Calculated properties

(1 0 0) Au2 Pd3 Sn2 surface (C2/m), 9.0 Å thick film
functional: HSE06
computed band gap: 0.0 eV

Cd1 S2 Te3 Zn4 (Cm), neutral Zn vacancy (site 1 of 4), 30-atom supercell, elemental reference states
functional: vdW-DF-cx
remark: doubtful: it includes the strain energy of another functional's geometry
defect formation energy: 2.4 eV

15R-SiC, Te at the Si position (site 4 of 5), 1-in-35 replacement
functional: PET-OMat-S+D3(BJ) (machine-learned potential)
energy of substitution: 5.0 eV

Ag2 Au4 Cd3 (C2/m)
functional: HISS
mean atomic volume: 18 Å³/atom